DFT results

HSE06 on r²SCAN geometries gives an O atom (bonded to 2 In and 1 Zn; 3.93 Å from the defect) at an O vacancy holding one H (charge -1; as H on metal; the missing O was bonded to 2 In and 1 Zn; nearest metals In at 2.0 Å, In at 2.1 Å, Zn at 2.7 Å, Zn at 3.5 Å and In at 3.6 Å) in amorphous InGaZnO4 of low density (5.53 g/cm³) (remark: such values missed their lab check; a learned potential made the glass; it may ionize in a larger cell; metals trap two of the electrons, and in HSE06 such forms are almost never as stable as charge +1) a quadrupole coupling C_Q of ¹⁷O of 5.01 MHz.
HISS predicts that Os on Zr's site in monoclinic ZrO2 (P21/c) (net spin 1 μB at charge -3 and 0 μB at charge -4, in a metastable form at charge -4) (remark: one charge is never the lowest (negative U); it has rearranged away from the named sites; this method missed its lab check) has a transition level above valence band (-3/-4) of 6.03 eV and a transition level below conduction band (-3/-4) of 0.11 eV.
r²SCAN + one-dimensional multiphonon theory with HSE06 coupling gives O in an interstitial position (O_i) in β-Si3N4 (P6_3/m, No. 176) (N↑ − N↓ equivalent to 1 μB at q = -1 and 0 μB at q = -2) (remark: one charge is never the lowest (negative U); the carrier changes its orbital on the way; one vibration describes it poorly; from an extrapolated curve; near or past the s-wave limit, so it only shows fast capture; such values missed their lab check badly, and real capture can be far faster) a direct multiphonon capture cross-section at 300 K (hole capture at charge -2) of 3.8e-14 cm².
CCSD(T)//ωB97X-D3(BJ) gives the gas-phase reaction HfCl4 + CH3OH → Hf(CH3O)Cl3 + HCl (remark: the same calculation in ωB97M-V missed its lab check on transition metals' reaction enthalpies) a reaction enthalpy at 298 K of -9.2 kJ/mol.
RPBE//rev-vdW-DF2 predicts that atomic H adsorbed on Al-terminated θ-CuAl2(001) precovered with 10.9 O per nm² (supercell area of 1.46 nm²) (remark: the same calculation in rev-vdW-DF2 missed its lab check on clean surfaces; the surface itself rearranges; the layer has a lower arrangement that the search missed; may include a further rebuilding of the surface) has a formation energy (against H2(g)) of -0.14 eV and a change in adsorption energy from the clean surface (positive if weaker) of -0.11 eV.
DD-RSH-CAM predicts that Mo at the Y position (Mo_Y) in yttrium aluminum garnet (Al5Y3O12) (remark: less sure for a partly filled d or f shell; the host's gap may be too wide) has a transition level above valence band (+3/+2) of 1.31 eV, a transition level below conduction band (+3/+2) of 6.78 eV, a transition level above valence band (+2/+1) of 2.78 eV, a transition level below conduction band (+2/+1) of 5.31 eV, a transition level above valence band (+1/0) of 4.61 eV and a transition level below conduction band (+1/0) of 3.48 eV.
LDA gives layered hexagonal (held flat) Zn0.67Mg0.33O with Ge on 2.08% of the cation sites and compensating vacancies on 2.08% of the cation sites (stress-free, one quasi-random Zn30Mg16GeO48 cell) (remark: not checked against measurements) an energy relative to the wurtzite phase of 28.1 meV per formula unit.
PBEsol ΔSCF on r²SCAN+rVV10 geometries predicts that a surface O atom (bonded to Hf, and to Hf of the adsorbate; accepting an H bond from O; level with the adsorbate-free surface's top heavy atom) beside the adsorbed product of the step O-Hf(NMe2)3* → O-Hf(NMe2)(NMeCH2)* + HNMe2 (earlier: Hf(NMe2)4 binds at O-H and loses NMe2 as HNMe2) on hydroxylated m-HfO2(-111) slab with 2.3 singly coordinated and 2.3 bridge-bonded OH groups per nm² of surface (adsorbed at an areal density of 0.76/nm²) (remark: its lab check passed, but had no case like this; the product may have lower forms) has a core-level O 1s binding energy (from the vacuum level of the adsorbate-free surface, calibrated to one measured line) of 535.15 eV and a core-level O 1s binding-energy shift (relative to the substrate's own line) of -0.20 eV.
HSE06-D3(BJ)//r²SCAN+rVV10 with a ωB97M-V cluster correction gives the reaction AsH3(g) + Cl* → AsH2* + HCl(g) (exchange with a surface group; the two bonds swap partners) at a surface Ge atom next to Si on Si(001)-(2×1):Cl (cell area 2.36 nm²) (remark: not checked against measurements; includes a rearrangement after desorption) an overall barrier (largest rise from any state to a later one, desorption included) of 0.95 eV.
RPBE//rev-vdW-DF2 predicts that the surface reaction cyclo[C(CHCH3)CHCHCHCH]* → cyclo[C(CHCH3)CCHCHCH]* + H* over the Si-terminated (111) plane of NiSi2 has an activation barrier from the adsorbed reactant of 1.70 eV and an energy of the transition state relative to the gas-phase reactant of 0.82 eV.
LC-ωPBE-D3(BJ)/SMD//B3LYP-D4 with no outer waters and a literature proton hydration energy gives the aqueous half-reaction [Co(NO3)(H2O)5]²⁺ + e⁻ ⇌ [Co(NO3)(H2O)5]⁺ (ligand, in any protonation state: nitrate) (remark: the same calculation in ωB97M-V/SMD missed its lab check; the method's mean absolute error on like measurements is 0.44 V) a standard reduction potential vs SHE of 2.54 V.
BEEF-vdW on rev-vdW-DF2 geometries predicts that an ordered monolayer of the thiol C11H24S (R-SH → RS* + ½ H2, R = undecyl) on bare (110)-oriented molybdenum surface (remark: this kind of calculation missed its lab check) has a packing density with the lowest energy per molecule (out of 3.58, 4.09 and 4.77) of 3.58 molecules/nm².
RPBE//PBE0-D3(BJ) gives the gas-phase reaction Pt(MeCp)(CH3)3 → Pt(MeCp)(CH3) + C2H6 (remark: the same calculation in ωB97M-V missed its lab check on main-group barriers) an activation enthalpy at 298 K (one step) of 174.5 kJ/mol.
rev-vdW-DF2 with HSE06 band edges gives As on Sb's site in rhombohedral Sb2Te3 (R-3m) (with the pure elements as reservoirs) (remark: an unsure finite-size correction; not checked against measurements) a formation energy with Fermi level in mid gap of 0.33 eV and a most stable charge with Fermi level in mid gap of 0.00 e.
rev-vdW-DF2//r²SCAN+rVV10 predicts that MoCl5 adsorbed on a full inhibitor layer of hexanethiol (bound by HexSH → C6H13S* + ½ H2; 6.1 per nm²), less one molecule per cell, on bare W(110) (1.48 nm² cell) (remark: not checked against measurements; it binds more strongly between the inhibitors; the adsorbed precursor is ionized, so this holds only at about one per cell; the reference layer relaxed to a lower form) has a molecular adsorption energy (negative if bound) of -1.51 eV.
HSE06 gives Au on C's site in 3C-SiC (F-43m) (charge +3) (remark: from a small supercell, whose images affect the defect strongly) a distance from Au to Si (the 4 nearest Si) of 2.30 Å and a stretching force constant between Au and Si (the 4 nearest Si) of 11.7 eV/Å².
HSE06 predicts that an O vacancy with added H and F near the interface of amorphous Al2O3 on amorphous InGaZnO4 (1.5 Å into the amorphous InGaZnO4 from interface 1) (remark: one site in one model; shallow levels aren't counted) has a stable charge across the gap of amorphous InGaZnO4 of 2 e.
harmonic transition-state theory on rev-vdW-DF2 gives the reaction Al(hfac)* → Al* + hfac* on Rh(211) (hfac: hexafluoroacetylacetonate) (remark: this method missed its lab check on barriers; a much lower path may exist) a log10 of the forward rate constant in s⁻¹ (200 °C) of -4.0, a log10 of the forward rate constant in s⁻¹ (300 °C) of -0.9, a log10 of the forward rate constant in s⁻¹ (400 °C) of 1.3 and a log10 of the backward rate constant in s⁻¹ (300 °C, per site at unit coverages) of 8.5.
GGA-PBEsol gives a single Cu adatom on Ta(110) with Ag in a quarter of its top layer (remark: the same calculation in r2SCAN+rVV10 missed its lab check on metal adatoms; the added element's arrangement is assumed) an adsorption energy from the free atom (negative if bound) of -3.804 eV.
r²SCAN on r²SCAN+rVV10 geometries predicts that an O atom (in a molecule with no bond to the surface; bonded to H and C; accepting an H bond from O, donating an H bond to O) of intact adsorbed EtOH on α-cristobalite SiO2(101) with 2.4 OSiMe3 and 2.4 OH per nm² (coverage 0.61 per nm²) (remark: one of several forms of this termination) has a Bader charge of O (ground state) of -1.23 e, a Bader charge of O (with the core hole, counting its charge) of -0.74 e and an adsorbate's gain of Bader electrons with the core hole (which overstates the charge transfer) of 0.13.
r²SCAN gives decohesion between adjacent (111) planes in C (Fd-3m, No. 227) (cut across the 1.54 Å interlayer gap) (remark: on a k-mesh that may miss the band edges) a calculated band gap (at a rigid opening of 1.4 Å) of 2.10 eV, a calculated band gap (at a rigid opening of 1.9 Å) of 1.99 eV, a calculated band gap (at a rigid opening of 2.6 Å) of 1.78 eV and a calculated band gap (at a rigid opening of 3.6 Å) of 1.74 eV.
r²SCAN predicts that an O atom (bonded to 3 In and 1 Ga; 3.38 Å from the defect) at an O vacancy holding two H (charge 0; as two H on metals; the missing O was bonded to 2 In and 2 Zn; nearest metals Zn at 2.0 Å, In at 2.1 Å, In at 2.2 Å, Zn at 2.5 Å and Zn at 3.4 Å) in In-Ga-Zn oxide (amorphous, 2:1:1 metal atomic ratio) (remark: such values missed their lab check; a learned potential made the glass) has a quadrupole coupling C_Q of ¹⁷O of -3.62 MHz and a field-gradient asymmetry η of 0.11.
PBEsol ΔSCF on r²SCAN+rVV10 geometries predicts that a Cl atom (bonded to Al, and to Al of the surface; one of 2 alike) of intact adsorbed AlCl3 on bare (111)-oriented aluminum surface (adsorbed at an areal density of 0.91/nm²) (remark: not checked against measurements) has a core-level Cl 2p3/2 binding-energy shift (relative to Cl bonded to Al in gaseous AlCl3, after adding the adsorbate-free surface's work function) of -3.11 eV.
r²SCAN+rVV10//rev-vdW-DF2 predicts that AlClI3/CoAl(110) with mixed Al/Co termination (remark: the same calculation in rev-vdW-DF2 missed its lab check; some starts fell apart, so it may be short-lived; the slab's lower magnetic state isn't used) has a formation energy (against Al(s), HCl(g), HI(g) and H2(g)) of -7.31 eV.